{"formula": "Bi1 Hf2 In1 Ni2", "sg": "I-42d, tetragonal", "xc": "r²SCAN", "specific heat cv at 298 K [J/(g K)]": 0.179}
{"formula": "Cu1 Ga1 I4", "sg": "I-4, tetragonal", "xc": "r²SCAN+rVV10", "specific heat cv at 298 K [J/(g K)]": 0.227}
{"formula": "Ca1 F6 Nb1", "sg": "C2/m, monoclinic", "xc": "r²SCAN", "specific heat cv at 298 K [J/(g K)]": 0.701}
{"formula": "In2 Mg1 Te4", "sg": "I-4, tetragonal", "xc": "r²SCAN+rVV10", "specific heat cv at 298 K [J/(g K)]": 0.220}
{"formula": "CaMg14NiO16", "sg": "Pmmm", "xc": "r²SCAN+U", "specific heat cv at 298 K [J/(g K)]": 0.863}
{"formula": "Al1 Mn1 Pt1 Ti1", "sg": "F-43m, cubic", "xc": "r²SCAN", "specific heat cv at 298 K [J/(g K)]": 0.273}
{"formula": "ordered Sr0.375Ca0.625Te", "sg": "R-3m, rhombohedral", "xc": "r²SCAN+rVV10", "specific heat cv at 298 K [J/(g K)]": 0.261}
{"formula": "sidorenkite (Na3Mn(CO3)(PO4))", "xc": "r²SCAN+U", "specific heat cv at 298 K [J/(g K)]": 0.817}